DFT results

Task: estimate the PBEsol result for Mo substituting for Mg in post-perovskite MgGeO3 [Cmcm] (1 in 6).
Answer: energy of substitution 6.00 eV

Task: estimate the LDA result for the BeZn₃S₄ (100) surface [I4̄2m, no. 121] (5.2 Å film).
Answer: electron affinity 5.42 eV

Task: estimate the r²SCAN+SOC result for the (11-20) surface of La2YSc [R3m] (3.5 Å film).
Answer: near-Fermi-level density of states (DOS, window half-width ≈ 0.2 eV) 2.201 states/eV per atom

Task: estimate the PBEsol result for the In₂AlN₃ (101̄0) surface [P3̄m1, no. 164] (8.2 Å film).
Answer: surface energy 2.10 J/m2

Q: What does HSE06 give for the monoclinic V₆C₅ (110) surface [C2/m, no. 12] (12.5 Å film)?
A: The near-Fermi-level density of states (DOS, window half-width ≈ 0.2 eV) is 0.367 states/eV per atom.

Task: estimate the MACE-MPA-0+D3(BJ) (machine-learned potential) result for Al substituting for Zn (next to 1 Se and 3 Te) in HgZn3SeTe3 [Amm2] (1 in 12).
Answer: energy of substitution 0.31 eV

Q: What does r2SCAN give for neutral antisite carbon on the nitrogen sublattice in Sc₈CN₃S₃ [R3̄m, no. 166] (60-atom cell)?
A: The near-Fermi-level density of states (DOS, window half-width ≈ 0.4 eV) is 0.323 states/eV per atom.

Task: estimate the BEEF-vdW result for a neutral vacant niobium site (site 2 of 4) in Nb₃As₂P [Imm2, no. 44] (36-atom cell, from the pure elements) (remark: doubtful: it includes the strain energy of another functional's geometry).
Answer: formation energy E_f 4.10 eV

Task: estimate the HSE06+D3(BJ) result for a nanosheet of Sn₂Se₃Te [Pmn2₁, no. 31] (2 layers).
Answer: cleavage energy E_cl 0.57 J/m2

Q: What does HSE06 give for a neutral O vacancy (next to 3 Si and 1 Zn) in Zn2Si3O8 [C2/m] (39-atom cell, from the pure elements)?
A: The formation energy E_f is 6.17 eV.

Q: What does MACE-MPA-0 (machine-learned potential) give for substitutional tin on the indium site in Na₅InS₄ [P2₁/m, no. 11] (1 in 4)?
A: The energy of substitution is 0.72 eV.

Task: estimate the HISS result for the CrPt₅ (010) surface [Cmmm, no. 65] (11.7 Å film).
Answer: near-Fermi-level density of states (DOS, window half-width ≈ 0.2 eV) 0.410 states/eV per atom, spin polarization near the Fermi level 5.17 % and highest spin moment of any atom 3.430 μB